{"compound": "cubic C(110) with an AlN(11-20) overlayer", "method": "r2SCAN+rVV10", "shortest film–substrate distance [Å]": 1.45}
{"compound": "AgCd2GaS4(100) with an In(110) overlayer", "method": "r2SCAN+rVV10", "shortest film–substrate distance [Å]": 2.59, "interfacial dipole [eV]": -0.801}
{"compound": "P42/mnm RuO2(100) on Fm-3m BaF2(111), fit 3", "method": "r2SCAN+rVV10", "shortest film–substrate distance [Å]": 2.02, "interfacial dipole [eV]": 2.00}
{"compound": "SrBi2O4(100) with an Ag2F(01-11) overlayer", "method": "r2SCAN+rVV10", "shortest film–substrate distance [Å]": 2.68, "interfacial dipole [eV]": 1.16}
{"compound": "SrS(100) with a Ti8C5(01-12) overlayer", "method": "r2SCAN+rVV10", "shortest film–substrate distance [Å]": 2.52, "interfacial dipole [eV]": 1.59}
{"compound": "CdCl2(0001) with a Cu(111) overlayer", "method": "r2SCAN+rVV10", "shortest film–substrate distance [Å]": 2.97, "interfacial dipole [eV]": 0.566}
{"compound": "P63/mmc Ru(10-10) on I4/mmm Sr2TiO4(001)", "method": "r2SCAN+rVV10", "shortest film–substrate distance [Å]": 2.12, "interfacial dipole [eV]": 3.10}
{"compound": "Li3Sb(111) with a TiAl(001) overlayer, coincidence cell 3", "method": "r2SCAN+rVV10", "shortest film–substrate distance [Å]": 2.64, "interfacial dipole [eV]": 2.50}
{"compound": "rhombohedral LaAlO3(01-12) with a CaO(100) overlayer", "method": "r2SCAN+rVV10", "shortest film–substrate distance [Å]": 2.29}
{"compound": "MgWO4(010) with an Au(111) overlayer", "method": "r2SCAN+rVV10", "shortest film–substrate distance [Å]": 2.75, "interfacial dipole [eV]": 0.474}
{"compound": "P21/c MoO2(10-1) on Fm-3m Na2Te(110), fit 2", "method": "r2SCAN+rVV10", "shortest film–substrate distance [Å]": 2.24, "interfacial dipole [eV]": 1.37}
{"compound": "PbO(100) with a Ti3Al(10-10) overlayer", "method": "r2SCAN+rVV10", "shortest film–substrate distance [Å]": 1.81, "interfacial dipole [eV]": 1.12}
{"compound": "cubic ZnS(110) with a TiAl(110) overlayer", "method": "r2SCAN+rVV10", "shortest film–substrate distance [Å]": 2.39, "interfacial dipole [eV]": -0.308}
{"compound": "ZnSiN2(120) with an Au(111) overlayer", "method": "r2SCAN+rVV10", "shortest film–substrate distance [Å]": 2.15, "interfacial dipole [eV]": 0.130}
{"compound": "P6/mmm YCu5(10-10) on Pmc21 AlGaN2(100) [wurtzite (11-20)], fit 4", "method": "r2SCAN+rVV10", "shortest film–substrate distance [Å]": 2.02, "interfacial dipole [eV]": -1.22}
{"compound": "AlN(11-20) with a Ta(110) overlayer, coincidence cell 2", "method": "r2SCAN+rVV10", "shortest film–substrate distance [Å]": 2.18, "interfacial dipole [eV]": 1.44}